## monoclinic GaAlSSe2 (Cc, monoclinic), -4.5% equibiaxial strain in (001)
r2SCAN meta-GGA results
lowest optical phonon at the zone centre (negative if imaginary): 65.98 cm⁻¹

## tetragonal Ta2SiP (P4mm, tetragonal)
HSE06 hybrid DFT results
lowest optical phonon at the zone centre (negative if imaginary): 79.66 cm⁻¹

## cubic ordered Mg0.75Zn0.25Te (P-43m, cubic)
PET-OMat-S+D3(BJ) (machine-learned potential) results
lowest optical phonon at the zone centre (negative if imaginary): 45.69 cm⁻¹

## hexagonal Ba2CuAu (P6_3/mmc, hexagonal)
DFT (PBEsol) results
lowest optical phonon at the zone centre (negative if imaginary): 11.99 cm⁻¹

## BaCaAg2Sn2 (Imm2), -0.75% biaxial strain in the (100) plane
r2SCAN meta-GGA results
lowest optical phonon at the zone centre (negative if imaginary): 49.53 cm⁻¹

## orthorhombic ReRh2 (Cmcm, orthorhombic), pressurized to 2.5 GPa
DFT (PBEsol) results
lowest optical phonon at the zone centre (negative if imaginary): 105.8 cm⁻¹

## tetragonal AuAlS2 (I4/mcm, tetragonal), keeping the InAlS2 lattice
HSE06 hybrid DFT results
lowest optical phonon at the zone centre (negative if imaginary): -171.5 cm⁻¹

## Y4AsP2Se (P2/m), +1.5% biaxial strain in the (001) plane
PET-OMat-S (machine-learned potential) results
lowest optical phonon at the zone centre (negative if imaginary): 97.17 cm⁻¹

## tetragonal KMg4SbBi2 (P4/mmm, tetragonal), uniaxial strain ε = +1.6% along [001]
PBEsol+D3(BJ) results
lowest optical phonon at the zone centre (negative if imaginary): 44.17 cm⁻¹

## trigonal Zn2Cd4SeTe5 (P3m1, trigonal), -1.5% equibiaxial strain in (0001)
DFT (PBEsol) results
lowest optical phonon at the zone centre (negative if imaginary): 19.66 cm⁻¹

## tetragonal Ga2AlBN4 (P-42m, tetragonal)
PET-OMat-S (machine-learned potential) results
lowest optical phonon at the zone centre (negative if imaginary): 190.0 cm⁻¹

## rhombohedral Ba2LaTaO6 (R-3, rhombohedral)
r²SCAN+D3(BJ) results
lowest optical phonon at the zone centre (negative if imaginary): 32.15 cm⁻¹
mean electronic relative permittivity: 4.319
long-wavelength refractive index (mean over directions): 2.078
birefringence (extraordinary less ordinary index): -0.027

## WAlC2 (P3m1)
DFT (PBEsol) results
lowest optical phonon at the zone centre (negative if imaginary): 174.4 cm⁻¹

## cubic LiHfRhGe (F-43m, cubic)
WC results
lowest optical phonon at the zone centre (negative if imaginary): 169.1 cm⁻¹

## TiSi2-type TiGe2, -2% equibiaxial strain in (100)
PET-OMat-S (machine-learned potential) results
lowest optical phonon at the zone centre (negative if imaginary): 91.17 cm⁻¹

## tetragonal ordered Ti1.5Hf0.5In (P4/mmm, tetragonal)
PET-MAD-S 1.6 (machine-learned potential) results
lowest optical phonon at the zone centre (negative if imaginary): 63.53 cm⁻¹